DFT results

According to r2SCAN+rVV10, K$_{3}$Re$_{2}$NCl$_{10}$ [I4/mmm, tetragonal] has a mean Bader basin volume (K) of 21.2 Å³, a mean Bader basin volume (Re) of 12.4 Å³, a mean Bader basin volume (N) of 13.9 Å³ and a mean Bader basin volume (Cl) of 29.9 Å³.
At the DFT (r2SCAN) level, MnFe$_{3}$B$_{4}$ [Pmm2, orthorhombic] shows a mean Bader basin volume (Mn) of 8.6 Å³, a mean Bader basin volume (Fe) of 9.0 Å³ and a mean Bader basin volume (B) of 7.5 Å³.
At the r2SCAN+U level, MnReF$_{6}$ [R-3, rhombohedral] shows a mean Bader basin volume (Mn) of 10.0 Å³, a mean Bader basin volume (Re) of 11.7 Å³ and a mean Bader basin volume (F) of 15.2 Å³.
At the DFT (r2SCAN) level, KNa$_{2}$TlF$_{6}$ [R3, rhombohedral] shows a mean Bader basin volume (K) of 19.5 Å³, a mean Bader basin volume (Na) of 8.3 Å³, a mean Bader basin volume (Tl) of 15.8 Å³ and a mean Bader basin volume (F) of 17.4 Å³.
According to DFT (r2SCAN), CaLa$_{2}$Zn$_{2}$ [P4/mbm, tetragonal] has a mean Bader basin volume (Ca) of 20.8 Å³, a mean Bader basin volume (La) of 29.7 Å³ and a mean Bader basin volume (Zn) of 33.3 Å³.
According to DFT (r2SCAN), Sc$_{4}$CoAl$_{3}$ [P4/mmm, tetragonal] has a mean Bader basin volume (Sc) of 12.1 Å³, a mean Bader basin volume (Co) of 22.1 Å³ and a mean Bader basin volume (Al) of 25.5 Å³.
At the DFT (r2SCAN) level, RuPtP [Pnma, orthorhombic] shows a mean Bader basin volume (Ru) of 14.6 Å³, a mean Bader basin volume (Pt) of 17.7 Å³ and a mean Bader basin volume (P) of 11.3 Å³.
At the r2SCAN+rVV10 level, C$_{7}$H$_{17}$Cl$_{2}$F$_{3}$N$_{2}$O$_{4}$Pt [P-1, triclinic] shows a mean Bader basin volume (N) of 9.5 Å³, a mean Bader basin volume (H) of 5.0 Å³, a mean Bader basin volume (Pt) of 13.3 Å³, a mean Bader basin volume (C) of 7.0 Å³, a mean Bader basin volume (O) of 15.1 Å³ and a mean Bader basin volume (Cl) of 30.8 Å³.
At the r2SCAN+rVV10 level, BaCoSn [P4/nmm] shows a mean Bader basin volume (Ba) of 31.4 Å³, a mean Bader basin volume (Co) of 17.6 Å³ and a mean Bader basin volume (Sn) of 35.1 Å³.
According to DFT (r2SCAN), ScRhPtAu [Pmmm, orthorhombic] has a mean Bader basin volume (Sc) of 9.5 Å³, a mean Bader basin volume (Rh) of 16.8 Å³, a mean Bader basin volume (Pt) of 19.2 Å³ and a mean Bader basin volume (Au) of 18.5 Å³.
At the DFT (r2SCAN) level, Pd8AlSi2 [C2/m] shows a mean Bader basin volume (Pd) of 16.7 Å³, a mean Bader basin volume (Al) of 6.4 Å³ and a mean Bader basin volume (Si) of 9.8 Å³.
At the r2SCAN+rVV10 level, Ni$_{5}$GaTe$_{2}$ [I4/mmm, tetragonal] shows a mean Bader basin volume (Ni) of 11.7 Å³, a mean Bader basin volume (Ga) of 11.1 Å³ and a mean Bader basin volume (Te) of 29.8 Å³.
According to DFT (r2SCAN), Zr$_{2}$NbGa [P4/mmm, tetragonal] has a mean Bader basin volume (Zr) of 16.9 Å³, a mean Bader basin volume (Nb) of 22.4 Å³ and a mean Bader basin volume (Ga) of 22.1 Å³.
According to DFT (r2SCAN), Ba3SrPt3 [R-3] has a mean Bader basin volume (Ba) of 32.3 Å³, a mean Bader basin volume (Sr) of 20.9 Å³ and a mean Bader basin volume (Pt) of 40.2 Å³.
According to DFT (r2SCAN), CaAgScF$_{6}$ [P4$_{2}$nm, tetragonal] has a mean Bader basin volume (Ag) of 20.3 Å³, a mean Bader basin volume (Ca) of 12.1 Å³, a mean Bader basin volume (Sc) of 8.2 Å³ and a mean Bader basin volume (F) of 16.3 Å³.
According to r2SCAN+rVV10, C$_{14}$H$_{12}$N$_{2}$O$_{4}$ [P-1, triclinic] has a mean Bader basin volume (C) of 9.3 Å³, a mean Bader basin volume (H) of 5.0 Å³, a mean Bader basin volume (O) of 17.1 Å³ and a mean Bader basin volume (N) of 14.1 Å³.
At the DFT (r2SCAN) level, WB2 [R-3m] shows a mean Bader basin volume (W) of 12.4 Å³ and a mean Bader basin volume (B) of 7.5 Å³.
At the r2SCAN+U level, Li2NpSnBr8 [P-1] shows a mean Bader basin volume (Li) of 4.0 Å³, a mean Bader basin volume (Np) of 19.7 Å³, a mean Bader basin volume (Sn) of 24.1 Å³ and a mean Bader basin volume (Br) of 42.0 Å³.
According to DFT (r2SCAN), BaMg$_{2}$RhGa [P4/mmm, tetragonal] has a mean Bader basin volume (Ba) of 30.7 Å³, a mean Bader basin volume (Mg) of 10.9 Å³, a mean Bader basin volume (Rh) of 46.3 Å³ and a mean Bader basin volume (Ga) of 26.2 Å³.
According to r2SCAN+rVV10, Y$_{2}$In$_{3}$NpTe$_{6}$ [C2/m, monoclinic] has a mean Bader basin volume (Y) of 16.8 Å³, a mean Bader basin volume (In) of 29.7 Å³, a mean Bader basin volume (Np) of 23.9 Å³ and a mean Bader basin volume (Te) of 43.2 Å³.
According to r2SCAN+rVV10, NaFeS$_{2}$ [C2/m, monoclinic] has a mean Bader basin volume (Na) of 10.2 Å³, a mean Bader basin volume (Fe) of 11.4 Å³ and a mean Bader basin volume (S) of 33.0 Å³.
At the r2SCAN+U+rVV10 level, CoU$_{2}$F$_{10}$·8H$_{2}$O [P2$_{1}$/c, monoclinic] shows a mean Bader basin volume (Co) of 9.3 Å³, a mean Bader basin volume (U) of 14.9 Å³, a mean Bader basin volume (O) of 16.8 Å³, a mean Bader basin volume (H) of 1.7 Å³ and a mean Bader basin volume (F) of 13.2 Å³.
According to DFT (r2SCAN), HfTi2SnC [P4/mmm] has a mean Bader basin volume (Hf) of 14.8 Å³, a mean Bader basin volume (Ti) of 11.5 Å³, a mean Bader basin volume (Sn) of 29.4 Å³ and a mean Bader basin volume (C) of 14.0 Å³.
According to r2SCAN+rVV10, Cs3KAu6S5 [P31m] has a mean Bader basin volume (Cs) of 35.8 Å³, a mean Bader basin volume (K) of 24.5 Å³, a mean Bader basin volume (Au) of 30.4 Å³ and a mean Bader basin volume (S) of 28.9 Å³.
At the DFT (r2SCAN) level, SrIn$_{5}$ [P6/mmm, hexagonal] shows a mean Bader basin volume (Sr) of 20.9 Å³ and a mean Bader basin volume (In) of 29.1 Å³.
According to r2SCAN+U, Ba$_{3}$Ta$_{2}$MoO$_{9}$ [P-3m1, trigonal] has a mean Bader basin volume (Ba) of 21.4 Å³, a mean Bader basin volume (Ta) of 9.4 Å³, a mean Bader basin volume (Mo) of 12.0 Å³ and a mean Bader basin volume (O) of 12.6 Å³.
According to r2SCAN+rVV10, C$_{15}$H$_{15}$MnN$_{5}$O$_{4}$ [P-1, triclinic] has a mean Bader basin volume (Mn) of 11.0 Å³, a mean Bader basin volume (C) of 9.5 Å³, a mean Bader basin volume (O) of 17.1 Å³, a mean Bader basin volume (N) of 12.8 Å³ and a mean Bader basin volume (H) of 5.7 Å³.
According to DFT (r2SCAN), ordered Zr$_{0.5}$Ti$_{1.5}$Se$_{3}$ [R-3, rhombohedral] has a mean Bader basin volume (Zr) of 14.0 Å³, a mean Bader basin volume (Ti) of 10.4 Å³ and a mean Bader basin volume (Se) of 28.9 Å³.
According to r2SCAN+U, Ag$_{2}$NiPdF$_{6}$ [P-1, triclinic] has a mean Bader basin volume (Ag) of 18.5 Å³, a mean Bader basin volume (Ni) of 8.6 Å³, a mean Bader basin volume (Pd) of 16.2 Å³ and a mean Bader basin volume (F) of 12.0 Å³.
According to r2SCAN+rVV10, LaMg$_{8}$Sb$_{6}$ [R-3, rhombohedral] has a mean Bader basin volume (La) of 24.1 Å³, a mean Bader basin volume (Mg) of 8.0 Å³ and a mean Bader basin volume (Sb) of 53.5 Å³.
According to DFT (r2SCAN), Y$_{2}$ScIn [Imm2, orthorhombic] has a mean Bader basin volume (Y) of 22.1 Å³, a mean Bader basin volume (Sc) of 21.7 Å³ and a mean Bader basin volume (In) of 40.8 Å³.
At the r2SCAN+rVV10 level, Sr5Ga2P6 [Pbam] shows a mean Bader basin volume (Sr) of 18.9 Å³, a mean Bader basin volume (Ga) of 16.9 Å³ and a mean Bader basin volume (P) of 32.6 Å³.